DFT results

compound; space group; system; functional; remark; E_f [eV]
K4NaAt5; R-3m; neutral At-on-K antisite (site 2 of 2), 30-atom cell, from the pure elements; HSE06; doubtful: it includes the strain energy of another functional's geometry; 3.63
rhombohedral AgAu2PdCa4; R-3m; neutral missing Pd atom (v_Pd), 32-atom supercell, elemental reference states; GGA-PBEsol; -; 1.14
cubic IrGe2; Fm-3m; neutral missing Ir atom (v_Ir), supercell of 24 atoms, under germanium-rich conditions; LAK; doubtful: it includes the strain energy of another functional's geometry; 1.43
Cd4Sn5GeO16; P-1; neutral Sn interstitial, 26-atom cell, from the pure elements; r²SCAN; -; 0.99
orthorhombic Zr2Ge3SiN8; Imm2; neutral missing N atom (v_N) (next to 3 Ge), 28-atom supercell, elemental reference states; MACE-MPA-0 (machine-learned potential); -; 0.26
monoclinic In3Sc3YN7; Cm; neutral antisite Y on the Sc sublattice (Y_Sc) (site 2 of 3), 42-atom supercell, elemental reference states; r²SCAN; -; 0.44
rhombohedral In4CuPd2; R-3m; neutral antisite Cu on the Pd sublattice (Cu_Pd), 28-atom supercell, elemental reference states; optPBE-vdW; doubtful: it includes the strain energy of another functional's geometry; 0.85
MgTi2Pd4Zn; R-3m; neutral Zn vacancy, 32-atom cell, from the pure elements; N12; doubtful: it includes the strain energy of another functional's geometry; 2.25
cubic MoVNb2; Fm-3m; neutral antisite Mo on the vanadium sublattice (Mo_V), 32-atom supercell, elemental reference states; OFR2; doubtful: it includes the strain energy of another functional's geometry; -0.45
monoclinic PtSn2TiSe8; P2/m; neutral antisite Se on the Sn sublattice (Se_Sn) (site 2 of 2), 24-atom supercell, elemental reference states; SOGGA11; doubtful: it includes the strain energy of another functional's geometry; 1.90
cubic Cu3SrO4; Pm-3n; neutral missing Cu atom (v_Cu), 32-atom supercell, elemental reference states; TM; doubtful: it includes the strain energy of another functional's geometry; 1.02
monoclinic Cd2Pb2S3Te; Pm; neutral antisite Te on the S sublattice (Te_S) (site 2 of 3), 32-atom supercell, elemental reference states; vdW-DF2; doubtful: it includes the strain energy of another functional's geometry; 1.53
monoclinic AlAu3Pd; C2/m; neutral Au interstitial (Au_i), 30-atom supercell, elemental reference states; OFR2; doubtful: it includes the strain energy of another functional's geometry; 2.03
tetragonal Bi5Ba8Se; I-4; neutral missing Bi atom (v_Bi) (site 2 of 2), 28-atom supercell, elemental reference states; r2SCAN+SOC; doubtful: it includes the strain energy of another functional's geometry; 2.14
orthorhombic VTi2ZrN4; F222; neutral missing vanadium atom (Va_V), 32-atom supercell, elemental reference states; vdW-DF; doubtful: it includes the strain energy of another functional's geometry; 0.94
trigonal V8Nb3Zr; P3m1; neutral antisite Nb on the vanadium sublattice (Nb_V) (site 1 of 4), 36-atom supercell, elemental reference states; HSE06; doubtful: it includes the strain energy of another functional's geometry; 0.27